Relaxed structures from a DFT study of these cases:
- a 2-atom Zn cluster on bare β-Si3N4(0001)
- a single Zn adatom on bare β-Si3N4(0001)
- a 3-atom Zn cluster on bare β-Si3N4(0001)
- a 4-atom Zn cluster on bare β-Si3N4(0001)
- a 5-atom Zn cluster on bare β-Si3N4(0001)
- a 6-atom Zn cluster on bare β-Si3N4(0001)

They can include metastable forms and reference structures, such as a clean host or a free molecule. Learned potentials proposed many of the starting structures, and made any amorphous part.

A slab (H18N60Si45Zn), relaxed in r2SCAN+rVV10 with the first 60 atoms held:
124
Lattice="13.1581 0 0 -6.5791 11.3953 0 0 0 25.8" pbc="T T F"
H 10.907 0.976 2
H 6.859 1.36 2
H 1.971 1.461 2
H 4.328 4.775 2
H 0.28 5.159 2
H 8.55 5.26 2
H -2.251 8.573 2
H 6.859 8.957 2
H 1.971 9.058 2
H 4.547 1.866 2.36
H -0.658 2.726 2.36
H 9.269 3.005 2.36
H -2.032 5.664 2.36
H 5.922 6.525 2.36
H 2.69 6.803 2.36
H 4.547 9.463 2.36
H -0.657 10.323 2.36
H -3.889 10.601 2.36
N 8.772 0 3.197
Si 10.487 0.212 3.197
Si 7.731 1.379 3.197
Si 1.52 2.207 3.197
N -0.204 2.392 3.197
N 4.609 2.426 3.197
N 8.752 2.779 3.197
N 2.193 3.798 3.197
Si 3.908 4.011 3.197
Si 1.152 5.177 3.197
Si 8.099 6.006 3.197
N -1.97 6.225 3.197
N 6.376 6.19 3.197
N 2.173 6.577 3.197
N -4.386 7.597 3.197
Si -2.672 7.809 3.197
Si 7.731 8.975 3.197
Si 1.52 9.804 3.197
N -0.204 9.989 3.197
N 4.609 10.023 3.197
N -4.406 10.375 3.197
N 4.386 0 4.649
N 10.985 1.02 4.649
N 1.97 1.372 4.649
N 6.782 1.406 4.649
Si 5.059 1.591 4.649
Si -1.152 2.42 4.649
Si 9.251 3.586 4.649
N -2.193 3.798 4.649
N 4.406 4.818 4.649
N 0.203 5.205 4.649
N 8.549 5.171 4.649
Si -1.52 5.39 4.649
Si 5.427 6.218 4.649
Si 2.672 7.384 4.649
N 4.386 7.597 4.649
N -2.173 8.617 4.649
N 1.97 8.969 4.649
N 6.782 9.003 4.649
Si 5.059 9.188 4.649
Si -1.152 10.017 4.649
Si -3.908 11.183 4.649
Si 10.505 0.178 6.07
Si 7.745 1.389 6.069
Si 1.495 2.21 6.072
N -0.23 2.357 6.112
N 4.66 2.415 6.119
N 8.751 2.79 6.092
N 2.192 3.802 6.117
Si 3.928 3.988 6.078
Si 1.17 5.209 6.072
Si 8.057 6.001 6.108
N -1.921 6.211 6.119
N 6.34 6.167 6.11
N 2.151 6.627 6.116
N -4.377 7.594 6.118
Si -2.658 7.78 6.076
Si 7.75 8.994 6.072
Si 1.486 9.797 6.075
N -0.236 9.956 6.12
N 4.651 10.012 6.112
N -4.411 10.415 6.112
N 2.193 11.388 6.123
N 10.915 1.018 7.546
N 2.026 1.446 7.545
Si 9.243 3.627 7.546
N 4.317 4.839 7.539
N 8.549 5.202 7.546
N 6.813 8.929 7.532
N 6.844 1.373 7.568
Si 5.087 1.579 7.647
Si -1.161 2.391 7.629
N 10.969 3.786 7.584
N 0.238 5.14 7.557
Si -1.493 5.363 7.616
Si 2.68 7.414 7.637
N 4.384 7.597 7.581
N -2.213 8.574 7.574
N 2.022 9.041 7.551
Si 5.091 9.163 7.631
Si -3.911 11.206 7.639
N -2.185 11.389 7.598
Si 5.432 6.214 7.653
Si -1.172 9.99 7.651
Si 8.001 1.471 8.8
Si 1.346 2.368 8.792
Si 3.904 3.793 8.801
Si 1.401 5.269 8.791
Si -2.776 7.543 8.802
Si -5.198 9.043 8.776
Si 1.343 9.961 8.798
Si 3.895 11.351 8.791
N -0.24 2.4 9.039
N 4.652 2.399 9.047
N 8.879 2.814 9.027
N 6.315 6.141 9.047
N 2.181 6.639 9.046
N -0.235 10 9.05
N 4.651 9.97 9.046
N -4.424 10.427 9.028
Si 7.934 5.947 9.083
N -2.029 6.108 9.06
N 8.745 7.602 9.242
N 8.797 0.005 9.27
N 2.212 3.804 9.261
Zn 9.584 4.658 10.091

A slab (H18N60Si45Zn), relaxed in r2SCAN+rVV10 with the first 60 atoms held:
124
Lattice="13.1581 0 0 -6.5791 11.3953 0 0 0 25.8" pbc="T T F"
H 10.907 0.976 2
H 6.859 1.36 2
H 1.971 1.461 2
H 4.328 4.775 2
H 0.28 5.159 2
H 8.55 5.26 2
H -2.251 8.573 2
H 6.859 8.957 2
H 1.971 9.058 2
H 4.547 1.866 2.36
H -0.658 2.726 2.36
H 9.269 3.005 2.36
H -2.032 5.664 2.36
H 5.922 6.525 2.36
H 2.69 6.803 2.36
H 4.547 9.463 2.36
H -0.657 10.323 2.36
H -3.889 10.601 2.36
N 8.772 0 3.197
Si 10.487 0.212 3.197
Si 7.731 1.379 3.197
Si 1.52 2.207 3.197
N -0.204 2.392 3.197
N 4.609 2.426 3.197
N 8.752 2.779 3.197
N 2.193 3.798 3.197
Si 3.908 4.011 3.197
Si 1.152 5.177 3.197
Si 8.099 6.006 3.197
N -1.97 6.225 3.197
N 6.376 6.19 3.197
N 2.173 6.577 3.197
N -4.386 7.597 3.197
Si -2.672 7.809 3.197
Si 7.731 8.975 3.197
Si 1.52 9.804 3.197
N -0.204 9.989 3.197
N 4.609 10.023 3.197
N -4.406 10.375 3.197
N 4.386 0 4.649
N 10.985 1.02 4.649
N 1.97 1.372 4.649
N 6.782 1.406 4.649
Si 5.059 1.591 4.649
Si -1.152 2.42 4.649
Si 9.251 3.586 4.649
N -2.193 3.798 4.649
N 4.406 4.818 4.649
N 0.203 5.205 4.649
N 8.549 5.171 4.649
Si -1.52 5.39 4.649
Si 5.427 6.218 4.649
Si 2.672 7.384 4.649
N 4.386 7.597 4.649
N -2.173 8.617 4.649
N 1.97 8.969 4.649
N 6.782 9.003 4.649
Si 5.059 9.188 4.649
Si -1.152 10.017 4.649
Si -3.908 11.183 4.649
N 8.771 0.004 6.118
Si 10.507 0.189 6.078
Si 7.75 1.411 6.072
Si 1.477 2.202 6.108
N -0.239 2.369 6.11
N 4.658 2.413 6.119
N 8.73 2.829 6.116
N 2.202 3.796 6.117
Si 3.921 3.982 6.075
Si 1.17 5.196 6.072
Si 8.066 5.999 6.076
N -1.929 6.213 6.112
N 6.343 6.157 6.12
N 2.168 6.616 6.112
N 8.773 7.59 6.123
Si -2.653 7.775 6.07
Si 7.745 8.986 6.07
Si 1.495 9.807 6.072
N -0.231 9.955 6.113
N 4.659 10.011 6.119
N -4.407 10.387 6.092
N 10.896 1.04 7.539
N 1.971 1.403 7.546
N 0.233 5.131 7.532
N -2.242 8.614 7.546
N 2.025 9.042 7.545
N 6.818 1.343 7.557
Si 5.088 1.564 7.614
Si 9.26 3.616 7.637
N 10.964 3.798 7.582
N 4.367 4.775 7.572
N 8.601 5.242 7.551
Si -1.489 5.365 7.631
Si 2.668 7.407 7.639
N 4.393 7.59 7.598
N 6.843 8.966 7.567
Si 5.087 9.175 7.646
Si -1.161 9.988 7.63
Si -3.918 11.221 7.55
N -2.19 11.384 7.588
Si -1.147 2.415 7.654
Si 5.408 6.192 7.651
Si 7.981 1.47 8.791
Si 3.801 3.749 8.8
Si 1.38 5.245 8.776
Si 7.921 6.162 8.798
Si -2.686 7.553 8.792
Si -5.159 9.068 8.8
Si 1.347 9.965 8.793
Si 3.905 11.389 8.801
N -0.264 2.339 9.048
N 8.76 2.841 9.046
N -1.929 6.172 9.045
N 6.343 6.198 9.05
N 2.155 6.628 9.028
N -0.239 9.999 9.04
N 4.652 9.994 9.046
N -4.28 10.408 9.025
Si 1.354 2.141 9.084
N 4.552 2.313 9.06
N 2.165 3.803 9.24
N 8.792 0.006 9.261
N -4.363 7.601 9.27
Zn 3.062 0.915 10.079

A slab (H18N60Si45Zn), relaxed in r2SCAN+rVV10 with the first 60 atoms held:
124
Lattice="13.1581 0 0 -6.5791 11.3953 0 0 0 25.8" pbc="T T F"
H 10.907 0.976 2
H 6.859 1.36 2
H 1.971 1.461 2
H 4.328 4.775 2
H 0.28 5.159 2
H 8.55 5.26 2
H -2.251 8.573 2
H 6.859 8.957 2
H 1.971 9.058 2
H 4.547 1.866 2.36
H -0.658 2.726 2.36
H 9.269 3.005 2.36
H -2.032 5.664 2.36
H 5.922 6.525 2.36
H 2.69 6.803 2.36
H 4.547 9.463 2.36
H -0.657 10.323 2.36
H -3.889 10.601 2.36
N 8.772 0 3.197
Si 10.487 0.212 3.197
Si 7.731 1.379 3.197
Si 1.52 2.207 3.197
N -0.204 2.392 3.197
N 4.609 2.426 3.197
N 8.752 2.779 3.197
N 2.193 3.798 3.197
Si 3.908 4.011 3.197
Si 1.152 5.177 3.197
Si 8.099 6.006 3.197
N -1.97 6.225 3.197
N 6.376 6.19 3.197
N 2.173 6.577 3.197
N -4.386 7.597 3.197
Si -2.672 7.809 3.197
Si 7.731 8.975 3.197
Si 1.52 9.804 3.197
N -0.204 9.989 3.197
N 4.609 10.023 3.197
N -4.406 10.375 3.197
N 4.386 0 4.649
N 10.985 1.02 4.649
N 1.97 1.372 4.649
N 6.782 1.406 4.649
Si 5.059 1.591 4.649
Si -1.152 2.42 4.649
Si 9.251 3.586 4.649
N -2.193 3.798 4.649
N 4.406 4.818 4.649
N 0.203 5.205 4.649
N 8.549 5.171 4.649
Si -1.52 5.39 4.649
Si 5.427 6.218 4.649
Si 2.672 7.384 4.649
N 4.386 7.597 4.649
N -2.173 8.617 4.649
N 1.97 8.969 4.649
N 6.782 9.003 4.649
Si 5.059 9.188 4.649
Si -1.152 10.017 4.649
Si -3.908 11.183 4.649
N 8.766 0.002 6.125
Si 10.488 0.192 6.062
Si 7.743 1.413 6.073
Si 1.492 2.201 6.076
N -0.235 2.351 6.117
N 4.657 2.423 6.111
N 8.744 2.82 6.117
N 2.192 3.797 6.114
Si 3.921 3.983 6.071
Si 1.166 5.199 6.072
Si 8.066 6.008 6.077
N -1.929 6.213 6.111
N 6.339 6.154 6.117
N 2.153 6.622 6.115
N 8.763 7.593 6.118
Si -2.667 7.783 6.071
Si 7.743 9.011 6.113
Si 1.481 9.804 6.071
N -0.233 9.954 6.114
N 4.627 10.017 6.108
N -4.415 10.418 6.107
N 10.909 1.01 7.546
N 6.811 1.335 7.543
N 2.034 1.435 7.539
N 4.311 4.828 7.549
N 0.238 5.114 7.545
N -2.259 8.625 7.533
N 4.391 0.004 7.568
Si 5.073 1.574 7.629
Si -1.167 2.409 7.64
Si 9.249 3.622 7.641
N -2.191 3.796 7.598
N 8.579 5.233 7.556
Si -1.498 5.386 7.638
Si 5.405 6.197 7.638
Si 2.657 7.405 7.636
N 4.376 7.596 7.601
N 2.016 9.041 7.553
N 6.809 8.972 7.569
Si 5.097 9.156 7.567
Si -1.196 9.998 7.628
Si -3.905 11.178 7.643
Si 7.926 1.478 8.799
Si 1.337 2.326 8.795
Si 3.867 3.76 8.79
Si 1.376 5.251 8.792
Si 7.913 6.194 8.798
Si -2.738 7.576 8.78
Si 1.291 9.945 8.789
Si 3.803 11.391 8.774
N -0.246 2.343 9.045
N 4.656 2.393 9.04
N 8.79 2.8 9.043
N -1.918 6.218 9.027
N 6.323 6.18 9.044
N 2.178 6.616 9.043
N -0.281 9.978 9.046
N 4.568 9.978 9.03
N -4.377 10.42 9.03
Si 7.805 9.115 9.067
N 2.188 3.783 9.26
N -4.381 7.598 9.257
N 2.155 11.39 9.27
Zn 5.852 9.2 10.313

A slab (H18N60Si45Zn), relaxed in PBEsol with the first 60 atoms held:
124
Lattice="13.1581 0 0 -6.5791 11.3953 0 0 0 25.8" pbc="T T F"
H 10.907 0.976 2
H 6.859 1.36 2
H 1.971 1.461 2
H 4.328 4.775 2
H 0.28 5.159 2
H 8.55 5.26 2
H -2.251 8.573 2
H 6.859 8.957 2
H 1.971 9.058 2
H 4.547 1.866 2.36
H -0.658 2.726 2.36
H 9.269 3.005 2.36
H -2.032 5.664 2.36
H 5.922 6.525 2.36
H 2.69 6.803 2.36
H 4.547 9.463 2.36
H -0.657 10.323 2.36
H -3.889 10.601 2.36
N 8.772 0 3.197
Si 10.487 0.212 3.197
Si 7.731 1.379 3.197
Si 1.52 2.207 3.197
N -0.204 2.392 3.197
N 4.609 2.426 3.197
N 8.752 2.779 3.197
N 2.193 3.798 3.197
Si 3.908 4.011 3.197
Si 1.152 5.177 3.197
Si 8.099 6.006 3.197
N -1.97 6.225 3.197
N 6.376 6.19 3.197
N 2.173 6.577 3.197
N -4.386 7.597 3.197
Si -2.672 7.809 3.197
Si 7.731 8.975 3.197
Si 1.52 9.804 3.197
N -0.204 9.989 3.197
N 4.609 10.023 3.197
N -4.406 10.375 3.197
N 4.386 0 4.649
N 10.985 1.02 4.649
N 1.97 1.372 4.649
N 6.782 1.406 4.649
Si 5.059 1.591 4.649
Si -1.152 2.42 4.649
Si 9.251 3.586 4.649
N -2.193 3.798 4.649
N 4.406 4.818 4.649
N 0.203 5.205 4.649
N 8.549 5.171 4.649
Si -1.52 5.39 4.649
Si 5.427 6.218 4.649
Si 2.672 7.384 4.649
N 4.386 7.597 4.649
N -2.173 8.617 4.649
N 1.97 8.969 4.649
N 6.782 9.003 4.649
Si 5.059 9.188 4.649
Si -1.152 10.017 4.649
Si -3.908 11.183 4.649
N 8.767 0.002 6.141
Si 10.49 0.197 6.071
Si 7.739 1.411 6.082
Si 1.496 2.199 6.084
N -0.234 2.35 6.123
N 4.658 2.425 6.117
N 8.742 2.821 6.124
N 2.192 3.797 6.128
Si 3.921 3.988 6.08
Si 1.161 5.197 6.081
Si 8.068 6.004 6.085
N -1.929 6.214 6.117
N 6.339 6.153 6.124
N 2.151 6.622 6.121
N 8.762 7.592 6.131
Si -2.668 7.786 6.079
Si 7.738 9.008 6.12
Si 1.485 9.801 6.079
N -0.232 9.953 6.12
N 4.628 10.018 6.114
N -4.417 10.417 6.114
N 2.043 1.432 7.549
N -2.262 8.634 7.541
N 4.389 0.004 7.578
N 10.911 1.018 7.557
N 6.804 1.33 7.553
Si 5.064 1.58 7.64
N -2.192 3.797 7.608
N 4.31 4.836 7.56
N 0.23 5.108 7.555
N 8.582 5.23 7.568
Si -1.507 5.392 7.649
Si 5.413 6.203 7.649
Si 2.654 7.396 7.647
N 4.374 7.596 7.61
N 2.023 9.038 7.563
N 6.806 8.967 7.581
Si 5.09 9.161 7.58
Si -1.187 10.003 7.639
Si -1.157 2.414 7.651
Si 9.248 3.611 7.653
Si -3.907 11.168 7.656
Si 7.924 1.472 8.813
Si 1.341 2.326 8.809
Si 3.864 3.761 8.803
Si 1.376 5.247 8.804
Si 7.915 6.199 8.81
Si -2.742 7.58 8.792
Si 1.292 9.946 8.801
Si 3.797 11.394 8.787
N -0.249 2.351 9.072
N 4.657 2.388 9.069
N 8.799 2.796 9.07
N -1.922 6.214 9.054
N 6.318 6.191 9.073
N 2.181 6.617 9.07
Si 7.799 9.113 9.08
N -0.288 9.98 9.074
N 4.562 9.973 9.052
N -4.377 10.425 9.061
N 2.189 3.782 9.296
N -4.383 7.603 9.294
N 2.152 11.389 9.308
Zn 5.842 9.171 10.326

A slab (H18N60Si45Zn), relaxed in rev-vdW-DF2 with the first 60 atoms held:
124
Lattice="13.1581 0 0 -6.5791 11.3953 0 0 0 25.8" pbc="T T F"
H 10.907 0.976 2
H 6.859 1.36 2
H 1.971 1.461 2
H 4.328 4.775 2
H 0.28 5.159 2
H 8.55 5.26 2
H -2.251 8.573 2
H 6.859 8.957 2
H 1.971 9.058 2
H 4.547 1.866 2.36
H -0.658 2.726 2.36
H 9.269 3.005 2.36
H -2.032 5.664 2.36
H 5.922 6.525 2.36
H 2.69 6.803 2.36
H 4.547 9.463 2.36
H -0.657 10.323 2.36
H -3.889 10.601 2.36
N 8.772 0 3.197
Si 10.487 0.212 3.197
Si 7.731 1.379 3.197
Si 1.52 2.207 3.197
N -0.204 2.392 3.197
N 4.609 2.426 3.197
N 8.752 2.779 3.197
N 2.193 3.798 3.197
Si 3.908 4.011 3.197
Si 1.152 5.177 3.197
Si 8.099 6.006 3.197
N -1.97 6.225 3.197
N 6.376 6.19 3.197
N 2.173 6.577 3.197
N -4.386 7.597 3.197
Si -2.672 7.809 3.197
Si 7.731 8.975 3.197
Si 1.52 9.804 3.197
N -0.204 9.989 3.197
N 4.609 10.023 3.197
N -4.406 10.375 3.197
N 4.386 0 4.649
N 10.985 1.02 4.649
N 1.97 1.372 4.649
N 6.782 1.406 4.649
Si 5.059 1.591 4.649
Si -1.152 2.42 4.649
Si 9.251 3.586 4.649
N -2.193 3.798 4.649
N 4.406 4.818 4.649
N 0.203 5.205 4.649
N 8.549 5.171 4.649
Si -1.52 5.39 4.649
Si 5.427 6.218 4.649
Si 2.672 7.384 4.649
N 4.386 7.597 4.649
N -2.173 8.617 4.649
N 1.97 8.969 4.649
N 6.782 9.003 4.649
Si 5.059 9.188 4.649
Si -1.152 10.017 4.649
Si -3.908 11.183 4.649
N 8.766 0.001 6.14
Si 10.491 0.195 6.077
Si 7.739 1.412 6.088
Si 1.495 2.198 6.09
N -0.236 2.35 6.128
N 4.659 2.423 6.123
N 8.743 2.822 6.129
N 2.192 3.797 6.128
Si 3.922 3.987 6.086
Si 1.162 5.198 6.087
Si 8.067 6.003 6.091
N -1.927 6.213 6.123
N 6.337 6.152 6.129
N 2.152 6.624 6.127
N 8.762 7.593 6.132
Si -2.666 7.786 6.085
Si 7.738 9.01 6.125
Si 1.484 9.8 6.086
N -0.235 9.953 6.126
N 4.63 10.016 6.119
N -4.417 10.419 6.121
N 4.39 0.004 7.587
N 10.91 1.013 7.568
N 6.809 1.335 7.565
N 2.036 1.435 7.561
Si 5.07 1.58 7.65
N -2.191 3.797 7.615
N 4.311 4.829 7.572
N 0.237 5.114 7.568
N 8.579 5.232 7.579
N 4.376 7.596 7.619
N -2.259 8.627 7.556
N 2.016 9.039 7.575
N 6.811 8.971 7.596
Si 5.092 9.164 7.594
Si -1.188 9.999 7.649
Si -1.161 2.408 7.661
Si 9.248 3.615 7.662
Si -1.501 5.391 7.66
Si 5.411 6.197 7.66
Si 2.654 7.4 7.658
Si -3.91 11.175 7.667
Si 10.39 0.01 8.823
Si 7.912 1.478 8.847
Si 1.343 2.311 8.843
Si 3.874 3.77 8.837
Si 1.364 5.252 8.839
Si 7.917 6.184 8.843
Si -2.73 7.586 8.825
Si 1.298 9.933 8.836
N -0.252 2.351 9.088
N 4.655 2.383 9.084
N 8.802 2.798 9.084
N -1.921 6.21 9.071
N 6.316 6.186 9.088
N 2.187 6.618 9.086
Si 7.797 9.119 9.1
N -0.287 9.985 9.089
N 4.564 9.973 9.068
N -4.377 10.429 9.078
N 2.189 3.781 9.311
N -4.383 7.603 9.306
N 2.153 11.391 9.322
Zn 5.845 9.158 10.402

A slab (H18N60Si45Zn, net moment 2 μB), relaxed in r2SCAN+rVV10 with the first 60 atoms held:
124
Lattice="13.1581 0 0 -6.5791 11.3953 0 0 0 25.8" pbc="T T F"
H 10.907 0.976 2
H 6.859 1.36 2
H 1.971 1.461 2
H 4.328 4.775 2
H 0.28 5.159 2
H 8.55 5.26 2
H -2.251 8.573 2
H 6.859 8.957 2
H 1.971 9.058 2
H 4.547 1.866 2.36
H -0.658 2.726 2.36
H 9.269 3.005 2.36
H -2.032 5.664 2.36
H 5.922 6.525 2.36
H 2.69 6.803 2.36
H 4.547 9.463 2.36
H -0.657 10.323 2.36
H -3.889 10.601 2.36
N 8.772 0 3.197
Si 10.487 0.212 3.197
Si 7.731 1.379 3.197
Si 1.52 2.207 3.197
N -0.204 2.392 3.197
N 4.609 2.426 3.197
N 8.752 2.779 3.197
N 2.193 3.798 3.197
Si 3.908 4.011 3.197
Si 1.152 5.177 3.197
Si 8.099 6.006 3.197
N -1.97 6.225 3.197
N 6.376 6.19 3.197
N 2.173 6.577 3.197
N -4.386 7.597 3.197
Si -2.672 7.809 3.197
Si 7.731 8.975 3.197
Si 1.52 9.804 3.197
N -0.204 9.989 3.197
N 4.609 10.023 3.197
N -4.406 10.375 3.197
N 4.386 0 4.649
N 10.985 1.02 4.649
N 1.97 1.372 4.649
N 6.782 1.406 4.649
Si 5.059 1.591 4.649
Si -1.152 2.42 4.649
Si 9.251 3.586 4.649
N -2.193 3.798 4.649
N 4.406 4.818 4.649
N 0.203 5.205 4.649
N 8.549 5.171 4.649
Si -1.52 5.39 4.649
Si 5.427 6.218 4.649
Si 2.672 7.384 4.649
N 4.386 7.597 4.649
N -2.173 8.617 4.649
N 1.97 8.969 4.649
N 6.782 9.003 4.649
Si 5.059 9.188 4.649
Si -1.152 10.017 4.649
Si -3.908 11.183 4.649
Si 10.474 0.191 6.045
N 8.753 0.004 6.109
Si 7.733 1.416 6.077
Si 1.513 2.211 6.099
N -0.223 2.352 6.11
N 4.659 2.416 6.116
N 8.74 2.821 6.118
N 2.207 3.806 6.096
Si 3.929 3.988 6.076
Si 1.175 5.192 6.067
Si 8.063 5.993 6.079
N -1.921 6.211 6.117
N 6.338 6.151 6.118
N 2.149 6.631 6.119
N 8.771 7.575 6.105
Si -2.669 7.776 6.068
Si 7.745 8.98 6.095
Si 1.48 9.809 6.068
N -0.241 9.947 6.124
N 4.638 10.024 6.112
N -4.421 10.4 6.106
N 10.828 1.079 7.493
N 6.789 1.315 7.549
N 2.071 1.459 7.532
N 4.308 4.854 7.548
N 0.242 5.078 7.535
N 8.613 5.214 7.549
N -2.29 8.63 7.543
N 6.801 8.863 7.524
Si 5.04 1.574 7.647
Si -1.148 2.384 7.613
Si 9.272 3.595 7.644
N -2.159 3.782 7.64
Si -1.476 5.376 7.636
Si 5.409 6.218 7.649
Si 2.654 7.417 7.642
N 4.37 7.624 7.649
N 2.055 9.074 7.552
Si 5.114 9.173 7.6
Si -1.2 9.987 7.639
Si -3.949 11.211 7.611
N -2.223 11.372 7.64
Si 10.374 0.035 8.728
Si 7.916 1.456 8.797
Si 3.834 3.792 8.79
Si 1.381 5.276 8.772
Si 7.938 6.156 8.794
Si -2.706 7.54 8.772
Si 1.288 9.924 8.794
N -0.194 1.981 8.974
N 4.637 2.426 9.034
N 8.792 2.771 9.039
N -1.866 6.204 9.038
N 6.355 6.167 9.034
N 2.103 6.681 9.04
N 4.88 10.231 8.975
N -4.744 10.511 8.959
Si 1.509 2.159 9.059
Si 7.701 8.978 9.051
N -0.283 9.938 9.053
Zn -6.555 11.382 9.108
N 2.167 3.834 9.233
N -4.348 7.574 9.236
N 2.163 11.364 9.257

A slab (H18N60Si45Zn, net moment 2 μB), relaxed in PBEsol with the first 60 atoms held:
124
Lattice="13.1581 0 0 -6.5791 11.3953 0 0 0 25.8" pbc="T T F"
H 10.907 0.976 2
H 6.859 1.36 2
H 1.971 1.461 2
H 4.328 4.775 2
H 0.28 5.159 2
H 8.55 5.26 2
H -2.251 8.573 2
H 6.859 8.957 2
H 1.971 9.058 2
H 4.547 1.866 2.36
H -0.658 2.726 2.36
H 9.269 3.005 2.36
H -2.032 5.664 2.36
H 5.922 6.525 2.36
H 2.69 6.803 2.36
H 4.547 9.463 2.36
H -0.657 10.323 2.36
H -3.889 10.601 2.36
N 8.772 0 3.197
Si 10.487 0.212 3.197
Si 7.731 1.379 3.197
Si 1.52 2.207 3.197
N -0.204 2.392 3.197
N 4.609 2.426 3.197
N 8.752 2.779 3.197
N 2.193 3.798 3.197
Si 3.908 4.011 3.197
Si 1.152 5.177 3.197
Si 8.099 6.006 3.197
N -1.97 6.225 3.197
N 6.376 6.19 3.197
N 2.173 6.577 3.197
N -4.386 7.597 3.197
Si -2.672 7.809 3.197
Si 7.731 8.975 3.197
Si 1.52 9.804 3.197
N -0.204 9.989 3.197
N 4.609 10.023 3.197
N -4.406 10.375 3.197
N 4.386 0 4.649
N 10.985 1.02 4.649
N 1.97 1.372 4.649
N 6.782 1.406 4.649
Si 5.059 1.591 4.649
Si -1.152 2.42 4.649
Si 9.251 3.586 4.649
N -2.193 3.798 4.649
N 4.406 4.818 4.649
N 0.203 5.205 4.649
N 8.549 5.171 4.649
Si -1.52 5.39 4.649
Si 5.427 6.218 4.649
Si 2.672 7.384 4.649
N 4.386 7.597 4.649
N -2.173 8.617 4.649
N 1.97 8.969 4.649
N 6.782 9.003 4.649
Si 5.059 9.188 4.649
Si -1.152 10.017 4.649
Si -3.908 11.183 4.649
N 8.752 0.006 6.124
Si 10.474 0.196 6.054
Si 7.727 1.416 6.087
Si 1.517 2.208 6.107
N -0.221 2.351 6.116
N 4.661 2.418 6.123
N 8.736 2.824 6.125
N 2.208 3.806 6.108
Si 3.93 3.993 6.085
Si 1.171 5.19 6.075
Si 8.065 5.989 6.088
N 6.337 6.148 6.126
N -1.921 6.213 6.124
N 2.145 6.632 6.125
N 8.769 7.573 6.116
Si -2.67 7.78 6.076
Si 7.74 8.977 6.103
Si 1.485 9.808 6.077
N -0.239 9.944 6.13
N 4.639 10.026 6.118
N -4.424 10.399 6.112
N 10.824 1.092 7.502
N 2.084 1.459 7.542
N 0.233 5.067 7.544
N 6.795 8.852 7.535
N 6.779 1.309 7.56
Si -1.138 2.389 7.625
N 4.306 4.862 7.561
N 8.619 5.212 7.562
Si -1.486 5.381 7.648
N -2.295 8.64 7.552
N 2.069 9.075 7.562
Si 5.105 9.177 7.609
Si -1.191 9.99 7.649
Si -3.951 11.201 7.622
Si 5.029 1.578 7.658
Si 9.271 3.584 7.656
N -2.16 3.782 7.654
Si 5.417 6.225 7.662
Si 2.65 7.408 7.654
N 4.367 7.623 7.662
N -2.224 11.37 7.653
Si 10.371 0.036 8.738
Si 7.916 1.448 8.81
Si 3.824 3.79 8.8
Si 1.381 5.272 8.781
Si 7.941 6.166 8.805
Si -2.711 7.541 8.781
Si 1.289 9.922 8.808
N -0.193 1.972 8.996
N 4.888 10.231 8.998
N -4.752 10.517 8.983
Si 1.519 2.141 9.082
N 4.628 2.418 9.063
N 8.798 2.768 9.067
N -1.865 6.202 9.066
N 6.352 6.183 9.064
N 2.099 6.686 9.068
Si 7.683 8.978 9.072
N -0.29 9.936 9.082
Zn -6.56 11.381 9.123
N 2.159 3.827 9.267
N -4.35 7.585 9.271
N 2.162 11.36 9.294
